Calculated properties

Crystal  Case  Method  Remark  Result
clean monoclinic ZrO<sub>2</sub>(-111) slab  F atom (bonded to C; one of 5 alike) of intact adsorbed hexafluoroacetylacetone (enol), coverage 0.75 per nm²  PBEsol ΔSCF on r²SCAN+rVV10 geometries  its lab check passed, but had no case like this; at best metastable, as a reacted form is lower  F 1s binding energy (referenced to the vacuum level of the adsorbate-free surface, calibrated to one measured line) 693.06 eV
pristine Ir(111)  F atom (in F3S; bonded to S; one of 3 alike) of reacted SF4 (split into F3S (on Ir) and F (on Ir)), coverage 0.98 per nm²  PBEsol ΔSCF on r²SCAN+rVV10 geometries  its lab check passed, but had no case like this; other products may be lower  F 1s core-electron binding energy (CEBE) from E<sub>F</sub> on a scale anchored to one measured line 684.18 eV